formula, system, theory, remark, stable charge across the gap of Ge [e]
"Ge dangling bond backed by two Ge and one O, with the dangling-bond Ge swapped for B, near the GeO2 interface on Ge(001)", 0.8 Å into the Ge from interface 1, r²SCAN, one site in one model; shallow levels aren't counted, 0.00